Simulation summary

ordered Hf0.5Zr0.5O2 (No. 2), As substituting for O (AsO), ordered alloy, host site 2i (neighbors: 1 × Hf, 2 × Zr, 1 × O, ⟨d⟩ = 2.20 Å), μi = μi(pure element); HSE06 (remark: an unsure finite-size correction; not checked against measurements); formation energy in the +5 charge state with the Fermi level at the valence band maximum -4.22 eV
h-BN on monolayer WSe2, mean line of the regular Se atoms inside the monolayer WSe2 in a stack; PBEsol on HSE06+D3(BJ) geometries (remark: one small model of the interface); standard deviation of per-atom Se 3d shifts in the initial-state approximation 0.00 eV
reaction Mo(CH3NCH2)(N(CH3)2)* → Mo(N(CH3)2)* + CH3NCH2* on Si-terminated hexagonal MoSi2(10-11); rev-vdW-DF2 (remark: this method missed its lab check; only an estimate, as no saddle converged); activation energy from the adsorbed reactant 0.18 eV
amorphous SiO2 with 2.1 OSiMe3 and 2.1 OH per nm², O atom (in C2H4O2; bonded to C, and to Si of the surface) of reacted acetic acid (turned into C3H7O2 (with CH3 from the slab, on Si)), coverage = 0.69/nm2; HSE06 ΔSCF on r²SCAN+rVV10 geometries (remark: its lab check passed, but had no case like this; one small patch, and a learned potential made the glass; the surface is metastable, as it has a lower form; other products may be lower); O 1s core-level binding energy (CLBE, from the surface's pre-adsorption vacuum level, aligned to one measured peak) 536.51 eV; O 1s relative binding energy (substrate line set to zero) -1.04 eV